First-principles data

r²SCAN molecular dynamics predicts that a PKA on the O sublattice of MgO [Fm-3m] (E_recoil = 24.8 eV, single run, T = 0 K, N = 184 atoms, CN = 6 (Mg), PKA direction [-0.24 -0.73 1], 37° off the PKA→Mg bond vector, impact parameter b = 0.7 Å to O 2.9 Å ahead) has a number of displaced atoms remaining (interstitial, off-site or antisite) of 2, a like-atom replacement count of 0.00 and a final displacement of the primary knock-on atom of 2.3 Å.

r²SCAN molecular dynamics predicts that a recoiling S atom in MoS2 (2H polytype, bonded to 3 Mo, 150-atom cell at 0 K, at r2SCAN+rVV10's lattice, kicked about 3° off [000-1], 128° from pointing at a bonded neighbour, on a line that passes 0.2 Å from the Mo atom 4.7 Å ahead, one trajectory after a recoil of 8.29 eV) has a number of displaced atoms remaining (interstitial, off-site or antisite) of 2, a like-atom replacement count of 0.00 and a final displacement of the primary knock-on atom of 2.2 Å.